Simulation summary

* reaction SiClN(C(CH3)(NCH3))(CH3)* → Me-amd* + SiCl* on Sc/Si-terminated ScSi(010) (axes c < a < b), Me-amd: N,N'-dimethylacetamidinate: harmonic transition-state theory on optB88-vdW//rev-vdW-DF2 (remark: the same calculation in rev-vdW-DF2 missed its lab check on barriers; the program warned about an electronic state; the barrier may be far too high, as the path may not begin at the reactant's lowest pose; no saddle was found on the path; further bonds break past the saddle) log10 of the forward rate constant in s⁻¹ (200 °C) 5.3, log10 of the forward rate constant in s⁻¹ (300 °C) 6.8, log10 of the forward rate constant in s⁻¹ (400 °C) 7.9
* surface reaction AlClI2_ads → AlClI_ads + I_ads on Al3Sc(111), Al/Sc termination: harmonic transition-state theory on optB88-vdW//rev-vdW-DF2 (remark: the same calculation in rev-vdW-DF2 missed its lab check on barriers) log10 of the forward rate constant in s⁻¹ (200 °C) 11.7, log10 of the forward rate constant in s⁻¹ (300 °C) 11.9, log10 of the forward rate constant in s⁻¹ (400 °C) 12.0, log10 of the backward rate constant in s⁻¹ (300 °C, per site at unit coverages) 10.7, log10 of the reaction probability per collision from the gas (300 °C) 0.0
* SiHBr3(ads) → SiHBr2(ads) + Br(ads) on hexagonal MoSi2(10-11) (Si termination): harmonic transition-state theory on rev-vdW-DF2 (remark: this method missed its lab check on barriers; the saddle is mainly another motion than the bond's breaking; further bonds break past the saddle) log10 of the forward rate constant in s⁻¹ (200 °C) 9.7, log10 of the forward rate constant in s⁻¹ (300 °C) 10.2, log10 of the forward rate constant in s⁻¹ (400 °C) 10.5, log10 of the reaction probability per collision from the gas (300 °C) -2.5
* the reaction Cu(hfac)2* → Cu(CF3C(O)CC(CF3)O)(hfac)* + H* on Al-terminated θ-CuAl2(001) precovered with 15.9 Al per nm², 1.83 nm² cell, hfac: hexafluoroacetylacetonate: harmonic transition-state theory on optB88-vdW//rev-vdW-DF2 (remark: the same calculation in rev-vdW-DF2 missed its lab check on clean surfaces' barriers; it may split as it lands; only an estimate, as no saddle converged; may be too fast, as any rise to the separated fragments isn't counted) log10 of the forward rate constant in s⁻¹ (200 °C) -10.9, log10 of the forward rate constant in s⁻¹ (300 °C) -6.7, log10 of the forward rate constant in s⁻¹ (400 °C) -3.6
* surface reaction cyclo[CH(SiI3)CHCHCHCH](ads) → Cp(ads) + SiI3(ads) on δ-Ni2Si(100) with Ni termination (b < a < c setting): harmonic transition-state theory on r²SCAN+rVV10//rev-vdW-DF2 (remark: the same calculation in rev-vdW-DF2 missed its lab check on barriers) log10 of the forward rate constant in s⁻¹ (200 °C) 6.0, log10 of the forward rate constant in s⁻¹ (300 °C) 7.3, log10 of the forward rate constant in s⁻¹ (400 °C) 8.3, log10 of the backward rate constant in s⁻¹ (300 °C, per site at unit coverages) -7.5, log10 of the reaction probability per collision from the gas (300 °C) 0.0
* MoO(OH)Br2* → MoO2Br2* + H* on Mo(321): harmonic transition-state theory on r²SCAN+rVV10//rev-vdW-DF2 (remark: the same calculation in rev-vdW-DF2 missed its lab check on barriers) log10 of the forward rate constant in s⁻¹ (200 °C) 8.4, log10 of the forward rate constant in s⁻¹ (300 °C) 9.2, log10 of the forward rate constant in s⁻¹ (400 °C) 9.7, log10 of the backward rate constant in s⁻¹ (300 °C, per site at unit coverages) -1.2
* reaction Ru(EtCp)(dmpd)* → Ru(EtCp)* + dmpd* on Ru(10-11), dmpd: 2,4-dimethylpentadienyl: harmonic transition-state theory on RPBE//rev-vdW-DF2 (remark: the path may rise further; only an estimate, as no saddle converged; the reactant is unbound in this method, so this means little) log10 of the forward rate constant in s⁻¹ (200 °C) 7.7, log10 of the forward rate constant in s⁻¹ (300 °C) 8.7, log10 of the forward rate constant in s⁻¹ (400 °C) 9.3
* C2H2(ads) → 2 CH(ads) on Al3Ti(110) with Al termination: harmonic transition-state theory on rev-vdW-DF2 (remark: this method missed its lab check on barriers) log10 of the forward rate constant in s⁻¹ (200 °C) 5.7, log10 of the forward rate constant in s⁻¹ (300 °C) 7.0, log10 of the forward rate constant in s⁻¹ (400 °C) 8.0, log10 of the backward rate constant in s⁻¹ (300 °C, per site at unit coverages) 7.8, log10 of the reaction probability per collision from the gas (300 °C) 0.0
* (CH3)3CNH2* → CH3C(CH2)(CH3)NH2* + H* on Cu(111): harmonic transition-state theory on r²SCAN+rVV10//rev-vdW-DF2 (remark: the same calculation in rev-vdW-DF2 missed its lab check on barriers) log10 of the forward rate constant in s⁻¹ (200 °C) -1.1, log10 of the forward rate constant in s⁻¹ (300 °C) 1.3, log10 of the forward rate constant in s⁻¹ (400 °C) 2.9, log10 of the backward rate constant in s⁻¹ (300 °C, per site at unit coverages) 6.5, log10 of the reaction probability per collision from the gas (300 °C) -6.4
* CNC(CH3)NC(a) → CH3CNC(a) + CN(a) on the rhodium (111) surface: harmonic transition-state theory on optB88-vdW//rev-vdW-DF2 (remark: the same calculation in rev-vdW-DF2 missed its lab check on barriers) log10 of the forward rate constant in s⁻¹ (200 °C) -6.7, log10 of the forward rate constant in s⁻¹ (300 °C) -3.3, log10 of the forward rate constant in s⁻¹ (400 °C) -0.9, log10 of the backward rate constant in s⁻¹ (300 °C, per site at unit coverages) 6.5
* the reaction HCO* → CH* + O* on Co/Si-terminated CoSi(100): harmonic transition-state theory on RPBE//rev-vdW-DF2 log10 of the forward rate constant in s⁻¹ (200 °C) 3.2, log10 of the forward rate constant in s⁻¹ (300 °C) 4.9, log10 of the forward rate constant in s⁻¹ (400 °C) 6.1, log10 of the backward rate constant in s⁻¹ (300 °C, per site at unit coverages) 4.0
* CNH2* → NH2* + C* on Si-terminated Mo3Si(110): harmonic transition-state theory on RPBE//rev-vdW-DF2 log10 of the forward rate constant in s⁻¹ (200 °C) 2.2, log10 of the forward rate constant in s⁻¹ (300 °C) 4.2, log10 of the forward rate constant in s⁻¹ (400 °C) 5.6, log10 of the backward rate constant in s⁻¹ (300 °C, per site at unit coverages) 4.3
* elementary step CH2CHCH2* → CH2CHCH* + H* on the Si-terminated (111) surface of CoSi2 at a preadsorbed Si coverage of 16.1 nm⁻², lateral cell area: 1.12 nm²: harmonic transition-state theory on r²SCAN+rVV10//rev-vdW-DF2 (remark: the same calculation in rev-vdW-DF2 missed its lab check on clean surfaces' barriers) log10 of the forward rate constant in s⁻¹ (200 °C) -1.2, log10 of the forward rate constant in s⁻¹ (300 °C) 1.5, log10 of the forward rate constant in s⁻¹ (400 °C) 3.4, log10 of the backward rate constant in s⁻¹ (300 °C, per site at unit coverages) 0.9
* reaction TiBr* + H* → Ti* + HBr* on Si-terminated TiSi(210) (axes b < c < a): harmonic transition-state theory on optB88-vdW//rev-vdW-DF2 (remark: the same calculation in rev-vdW-DF2 missed its lab check on barriers; no saddle, and the path may rise further) log10 of the forward rate constant in s⁻¹ (200 °C, per site at unit coverages) -11.9, log10 of the forward rate constant in s⁻¹ (300 °C, per site at unit coverages) -7.3, log10 of the forward rate constant in s⁻¹ (400 °C, per site at unit coverages) -4.0, log10 of the backward rate constant in s⁻¹ (300 °C, per site at unit coverages) 12.4
* dissociation of adsorbed SiHCl2 into adsorbed SiCl2 and H on Si/Ti-terminated C54 TiSi2(131) (a < b < c setting): harmonic transition-state theory on optB88-vdW//rev-vdW-DF2 (remark: the same calculation in rev-vdW-DF2 missed its lab check on barriers; the barrier may be too low, as DFT didn't follow the whole path) log10 of the forward rate constant in s⁻¹ (200 °C) 6.0, log10 of the forward rate constant in s⁻¹ (300 °C) 7.3, log10 of the forward rate constant in s⁻¹ (400 °C) 8.2, log10 of the backward rate constant in s⁻¹ (300 °C, per site at unit coverages) 4.9
* reaction MoH2(Cp)* → MoH(Cp)* + H* on Mo/N-terminated β-Mo2N(001): harmonic transition-state theory on optB88-vdW//rev-vdW-DF2 (remark: the same calculation in rev-vdW-DF2 missed its lab check on barriers) log10 of the forward rate constant in s⁻¹ (200 °C) 9.4, log10 of the forward rate constant in s⁻¹ (300 °C) 10.0, log10 of the forward rate constant in s⁻¹ (400 °C) 10.5, log10 of the backward rate constant in s⁻¹ (300 °C, per site at unit coverages) 11.6
* SiClCH2CHCH2* → CH2CHCH2* + SiCl* on Si-terminated IrSi(011) (lattice parameters b < a < c): harmonic transition-state theory on rev-vdW-DF2 (remark: this method missed its lab check on barriers; no saddle was found on the path) log10 of the forward rate constant in s⁻¹ (200 °C) 5.0, log10 of the forward rate constant in s⁻¹ (300 °C) 6.9, log10 of the forward rate constant in s⁻¹ (400 °C) 8.3, log10 of the backward rate constant in s⁻¹ (300 °C, per site at unit coverages) 8.1
* transfer of an N,N'-diisopropylacetamidinato ligand from Al(iPr-amd)Cl2* to the Al/Co-terminated CoAl(110) surface, leaving AlCl2*, iPr-amd: N,N'-diisopropylacetamidinate: harmonic transition-state theory on RPBE//rev-vdW-DF2 (remark: the program warned about an electronic state; the reactant is unbound in this method, so this means little) log10 of the forward rate constant in s⁻¹ (200 °C) 12.6, log10 of the forward rate constant in s⁻¹ (300 °C) 12.6, log10 of the forward rate constant in s⁻¹ (400 °C) 12.6
* surface reaction CCHCHCHO(ads) + O(ads) → CCHCHCO(ads) + OH(ads) on W(110): harmonic transition-state theory on RPBE//rev-vdW-DF2 log10 of the forward rate constant in s⁻¹ (200 °C, per site at unit coverages) -2.5, log10 of the forward rate constant in s⁻¹ (300 °C, per site at unit coverages) 0.2, log10 of the forward rate constant in s⁻¹ (400 °C, per site at unit coverages) 2.1, log10 of the backward rate constant in s⁻¹ (300 °C, per site at unit coverages) 5.6
* *SiBr3CH3 → *SiBr3 + *CH3 on the Si-terminated (10-12) facet of NbSi2: harmonic transition-state theory on optB88-vdW//rev-vdW-DF2 (remark: the same calculation in rev-vdW-DF2 missed its lab check on barriers; only an estimate, as no saddle converged; further bonds break past the saddle) log10 of the forward rate constant in s⁻¹ (200 °C) -0.9, log10 of the forward rate constant in s⁻¹ (300 °C) 1.5, log10 of the forward rate constant in s⁻¹ (400 °C) 3.2, log10 of the backward rate constant in s⁻¹ (300 °C, per site at unit coverages) -4.8, log10 of the reaction probability per collision from the gas (300 °C) -10.9
* OH(ads) → H(ads) + O(ads) on Ir(111) with 5.8 O atoms per nm² preadsorbed, lateral cell area: 1.03 nm²: harmonic transition-state theory on rev-vdW-DF2 (remark: this method missed its lab check on clean surfaces' barriers; the barrier may be too high, as the path starts above the reactants' lowest state) log10 of the forward rate constant in s⁻¹ (200 °C) -0.9, log10 of the forward rate constant in s⁻¹ (300 °C) 1.5, log10 of the forward rate constant in s⁻¹ (400 °C) 3.1, log10 of the backward rate constant in s⁻¹ (300 °C, per site at unit coverages) 3.1
* reaction SiCl2CH3* → SiClCH3* + Cl* on Ru/Si-terminated CsCl-type RuSi(110): harmonic transition-state theory on r²SCAN+rVV10//rev-vdW-DF2 (remark: the same calculation in rev-vdW-DF2 missed its lab check on barriers) log10 of the forward rate constant in s⁻¹ (200 °C) 4.5, log10 of the forward rate constant in s⁻¹ (300 °C) 6.0, log10 of the forward rate constant in s⁻¹ (400 °C) 7.0, log10 of the backward rate constant in s⁻¹ (300 °C, per site at unit coverages) 10.1
* the reaction CH4* → CH3* + H* on N-terminated ε-TaN(10-11): harmonic transition-state theory on RPBE//rev-vdW-DF2 log10 of the forward rate constant in s⁻¹ (200 °C) 9.2, log10 of the forward rate constant in s⁻¹ (300 °C) 9.7, log10 of the forward rate constant in s⁻¹ (400 °C) 10.1, log10 of the backward rate constant in s⁻¹ (300 °C, per site at unit coverages) 3.1, log10 of the reaction probability per collision from the gas (300 °C) -4.7
* RuCl2* + H* → RuCl* + HCl* on Al-terminated RuAl(100): harmonic transition-state theory on rev-vdW-DF2 (remark: this method missed its lab check on barriers; only an estimate, as no saddle converged) log10 of the forward rate constant in s⁻¹ (200 °C, per site at unit coverages) -2.3, log10 of the forward rate constant in s⁻¹ (300 °C, per site at unit coverages) 0.6, log10 of the forward rate constant in s⁻¹ (400 °C, per site at unit coverages) 2.6, log10 of the backward rate constant in s⁻¹ (300 °C, per site at unit coverages) 10.6